DFT results

[r2SCAN+rVV10] Bi₂MgS₄ in R3̄m: electrons per atom (filled shells, Bi 6s) = 2.0, band centre from the valence band top (filled shells, Bi 6s) = -10.17 eV, electrons per atom (filled shells, Bi 6p) = 2.2, electrons per atom (filled shells, S 3p) = 4.8, band centre from the valence band top (filled shells, S 3p) = -2.59 eV
[DFT-r2SCAN] CsTlCO3 in C2/m: mean Bader charge (Cs) = 0.89 e, mean Bader charge (Tl) = 0.71 e, mean Bader charge (C) = 2.31 e, mean Bader charge (O) = -1.30 e
[DFT-r2SCAN] Ba₃O₆P in Cm: nearest neighbours (P–O) = 1.54 Å, nearest neighbours (Ba–O) = 2.50 Å
[DFT-r2SCAN] Mo₇V in R3̄m: mean Bader basin volume (V) = 11.0 Å³, mean Bader basin volume (Mo) = 15.9 Å³
[r2SCAN+U] CoF₈La₂ in C2/m: mean Bader basin volume (La) = 17.9 Å³, mean Bader basin volume (Co) = 9.3 Å³, mean Bader basin volume (F) = 15.4 Å³
[DFT-r2SCAN] SrPdSn2Si in I4mm: plasma frequency = 4.37 eV, rms Fermi velocity = 7.47 ×10⁵ m/s, resistivity times mean free path = 20.5 ×10⁻¹⁶ Ω m², lowest plasma frequency = 3.98 eV, highest plasma frequency = 4.55 eV, resistivity times mean free path along best axis = 19.8 ×10⁻¹⁶ Ω m²
[DFT-r2SCAN] PtRhTaTi in I4̄m2: interband ε2 (0.5 eV) = 35, interband ε2 (0.75 eV) = 46, interband ε2 (1 eV) = 50, interband ε2 (1.25 eV) = 42, interband ε2 (1.5 eV) = 30, interband ε2 (2 eV) = 19
[r2SCAN+U] SrCo2O4 in Pmmn: mean Bader basin volume (Sr) = 17.7 Å³, mean Bader basin volume (Co) = 7.2 Å³, mean Bader basin volume (O) = 12.1 Å³
[DFT-r2SCAN] Ruddlesden-Popper Ba₂O₄Ru: permittivity at 633 nm (ε1) = 5.6, permittivity at 633 nm (ε2) = 0.66
[DFT-r2SCAN] BaCu₂Ge₃O₉·H₂O in Cmcm: magnetic moment = 0.11 μB/atom
[DFT-r2SCAN] C₂Mn₂Sr in I4/mmm: elastic constant (C11) = 275 GPa, elastic constant (C12) = 88.3 GPa, elastic constant (C13) = 46.2 GPa, elastic constant (C33) = 197 GPa, elastic constant (C44) = 30.5 GPa, elastic constant (C66) = 139 GPa
[DFT-r2SCAN] CuFeHfSc in P4mm: field gradient Vzz (Sc) = -0.73 ×10²¹ V/m², field gradient's asymmetry (Sc) = 0.00, quadrupole coupling size (Sc) = 3.86 MHz, highest NQR line (Sc) = 0.828 MHz, field gradient Vzz (Hf) = 8.96 ×10²¹ V/m², field gradient's asymmetry (Hf) = 0.00
[DFT-r2SCAN] Ag₂La₄N in I4/mmm: mean Bader charge (La) = 1.30 e, mean Bader charge (Ag) = -1.69 e, mean Bader charge (N) = -1.83 e
[DFT-r2SCAN] YAu6In in C2/m: electrons per atom (filled shells, In 5p) = 2.5, band centre from the Fermi level (filled shells, In 5p) = -4.01 eV
[r2SCAN shifted to the HSE06 gap with spin–orbit coupling] BiCaLaTe in R3m: calculated onset above band gap = 0.81 eV, onset of direct absorption at 10 per μm = 1.52 eV, direct absorption at 589 nm = 27 per μm, efficiency of an ideal solar cell 0.5 μm thick by direct absorption = 1.0 %
[r2SCAN+rVV10] C₂₈H₃₈Cl₂Cu₂N₂P₂PtS₂ in P1̄: formation energy = -0.07 eV/atom